Computed values

ordered Ge₀.₇₅Si₀.₂₅C in P-6m2, -2% [11-20] uniaxial strain by GFN1-xTB (tight binding) (remark: doubtful: it relaxed to a cell whose proportions differ from the given one's by over 8%) -> calculated direct gap E_g,dir 1.973 eV
TiSn₂S₆ in P-31m by HSEsol -> calculated direct gap E_g,dir 1.094 eV
Cd₃S₂Te in Cm, (001) in-plane biaxial strain of +1.5% by DFT-HSE06 -> calculated direct gap E_g,dir 1.397 eV, direction-averaged hole mass m_h (harmonic mean) 0.334 m_0, strain-induced change in total energy 3.118 meV atom⁻¹, mean biaxial stress (tension positive) 1.309 GPa
Sr₂Ca₂AsBiO in I4mm by LAK -> calculated direct gap E_g,dir 1.252 eV